Computed values

(101)-oriented V5S4 surface [I4/m, no. 87], 8.8 Å thick film / GGA-PBEsol / surface energy: 1.86 J/m²